Simulation summary

Calculations on the reaction [CO2]H* + RuO4 → [CO2]ORuO2(OH)* at a full inhibitor layer of HCOOH (bound by HCOOH + OH* → CHO2* + H2O; 1.4 per nm²) on methylated a-SiO$_{2}$ (SiOCH model) with 2.8 Si-CH$_{3}$ and 1.4 OH per nm² (1.45 nm² cell) with optB88-vdW//r²SCAN+rVV10 (remark: not checked against measurements; one patch of a glass that a learned potential made; the slab may have a lower form) yield a TS energy relative to separated reactants of 0.26 eV, a reaction barrier from the adsorbed state of 0.88 eV and a ΔE$_{r}$ for forming the adsorbed products from the non-interacting reactants of -1.68 eV.